Calculated properties

compound & system & method & remark & initial-state Ga 1s binding-energy shift (relative to its element's mean in the defect-free film) [eV] & initial-state Ga 1s binding-energy shift (relative to the same atom without the defect) [eV] \\
\hline
amorphous Ga-Zn mixed oxide with a molar Ga-to-Zn ratio of 2:1 & Ga atom (bonded to 4 O; 3.26 Å from the defect) at an O vacancy holding two H (charge +2; as one H on metal and a hydroxyl; the missing O was bonded to 2 Ga and 1 Zn; nearest metals Ga at 1.8 Å, Ga at 1.9 Å, Zn at 3.2 Å, Ga at 3.4 Å and Ga at 3.5 Å) & r2SCAN & not checked against measurements; a learned potential made the glass; without the cell's charged background, about 0.2 eV higher per unit of positive charge; with the core hole its sign may differ & 0.01 & 0.40 \\
amorphous In-Ga mixed oxide with a molar In-to-Ga ratio of 1:5 & Ga atom (bonded to 4 O; 3.94 Å from the defect) at an O vacancy holding one H (charge -1; as H on metal; the missing O was bonded to 4 Ga; nearest metals Ga at 1.4 Å, Ga at 1.8 Å, Ga at 2.3 Å, Ga at 2.5 Å and Ga at 3.3 Å) & r2SCAN & not checked against measurements; a learned potential made the glass; it may ionize in a larger cell; metals trap two of the electrons, and in HSE06 such forms are almost never as stable as charge +1; without the cell's charged background, about 0.2 eV higher per unit of positive charge; with the core hole its sign may differ & 0.11 & -0.09 \\